Within GGA-PBEsol, the (11-20) Ti2Ir3Sn2 surface (#160) (8.8 Å film) is found to have a work function of 4.3 eV. Within vdW-DF2, the (001) surface of Ta2Ru (I4/mmm) (14.5 Å film) is found to have a DOS near E_F (about ±0.2 eV) of 1.202 states/eV per atom. the (10-10) Pb6STe5 surface (#164) (11.7 Å film) was studied in optPBE-vdW, where its VBM depth below vacuum equals 4.8 eV. The (110) surface of LiSb3O4Cl2 (Amm2) (5.6 Å film) was studied in HISS (remark: doubtful: the cell's symmetry or starting geometry may have kept it from a lower structure), where its electron affinity equals 2.6 eV.